Simulation summary

(101)-oriented alpha-cristobalite SiO2 with 4.9 Q3 Si-OH surface sites per nm², band of the rock of CH3 bonded to Hf (the higher in wavenumber of 2 such; one mode per cell) at the reacting site after the step O-H* + HfCp2Me2 → O-Hf(C5H5)2Me* + CH4, supercell cross-section 1.6 nm² | r²SCAN+rVV10 (remark: not checked against measurements; the product may have lower forms) | absolute IR intensity A per cell (E-field perpendicular to the surface) 0.1 km/mol
the aqueous oxidation of the Si-Si bond of SiH2-Si on an edge of a ten-atom cage cut from silicon and capped with H, as on a (100) face (a cluster model of silicon) by H2O2 with HF, 3 further explicit waters, etchant at 1 mol/L, its parts already together, one-step oxidation | LC-ωPBE-D3(BJ)/SMD//B3LYP-D4 (remark: this method missed its lab check; the change with temperature is unreliable) | base-10 logarithm of the per-bond Eyring rate in s⁻¹ at 80 °C and a pre-associated etchant concentration of 1 mol L⁻¹ -9.7
AuSn [P63/mmc], structure type: NiAs | RPBE | cell length a 4.461 angstrom | length of lattice vector c 5.725 angstrom; vs experiment: a = 4.32, c = 5.53 Å (NiAs type)
monoclinic hafnium oxide, complex of a Si-for-Hf substitution and a S-for-O substitution, charge +1, spin 1/2, on the O site with 4 Hf at a mean 2.20 Å, about C1 symmetry, nucleus: O with 3 Hf at 2.03 to 2.15 Å, 3.14 Å from the atom with the most spin | r²SCAN on HSE06 geometries (remark: this charge is never the stable one; in a test radical the isotropic part was over 25% off the all-electron value) | isotropic part of the ¹⁷O hyperfine tensor -7.54 MHz | axial component of the ¹⁷O hyperfine tensor, (A∥ − A_iso)/2 -4.35 MHz
Si [Fd-3m], interstitial Ca at the Lomer edge dislocation, Burgers vector 1/2⟨110⟩, line along ⟨110⟩, glide plane (001), core structure: 5/7 ring, one defect per 15.4 Å of line | HSE06 on r²SCAN geometries (remark: the same calculation in r2SCAN missed its lab check; the crystal between the cell's cores is strongly sheared) | binding energy to the dislocation in charge state +2 (positive = attractive) 2.45 eV
rutile GeO2 [P42/mnm], Mo on Ge's site, charge +1, spin 1/2, about D2h symmetry, nucleus: Mo with 6 O at 1.92 to 1.94 Å, part of the defect and with the most spin | HSE06 hybrid DFT | net unpaired spin inside the atomic Voronoi polyhedron 0.823 electrons | integrated s spin density inside the atomic PAW sphere 0.005 electrons | d-orbital spin population in the atom's PAW sphere 0.776 electrons | f-orbital spin population in the atom's PAW sphere 0.002 electrons
TiSi2 [Fddd], free-standing 1.24 nm thick (111) film, with a the shortest axis and c the longest, 20 atomic layers, both faces Si-terminated and cut 0.28 Å above the next Si layer, with 4.4 Cl atoms/nm² adsorbed in an ordered layer on the top face, 300 K, current along [1-10] | r2SCAN meta-GGA (remark: not checked against measurements) | width-normalized ballistic conductance at ΔEF = -0.2 eV 6.97 G₀/nm | width-normalized ballistic conductance at ΔEF = -0.1 eV 7.05 G₀/nm | width-normalized ballistic conductance at ΔEF = +0.1 eV 6.32 G₀/nm | width-normalized ballistic conductance at ΔEF = +0.2 eV 5.81 G₀/nm
Mo-doped Σ3 (111)[1-10] symmetric tilt grain boundary of fcc Ir, 0.77 nm² per solute atom | RPBE (remark: the same calculation in r2SCAN missed its lab check) | segregation energy at the most stable site, relative to a substitutional site in bulk Ir (negative = favorable segregation) -0.07 eV